Simulation summary

When a freestanding 2.27-nm-thick (111)-oriented thin film of Cu (space group #225) (11-layer slab at 300 K, current in the [10-1] direction, from site projections within atomic spheres) is calculated with r²SCAN, the proportion of the total ballistic conductance G_bal in atomic plane 1, counting from the top is 9.5 %, the proportion of the total ballistic conductance G_bal in atomic plane 2, counting from the top is 8.8 %, the proportion of the total ballistic conductance G_bal in atomic plane 3, counting from the top is 9.1 %, the proportion of the total ballistic conductance G_bal in atomic plane 4, counting from the top is 9.0 %, the proportion of the total ballistic conductance G_bal in atomic plane 5, counting from the top is 9.1 % and the proportion of the total ballistic conductance G_bal in atomic plane 6, counting from the top is 9.1 %.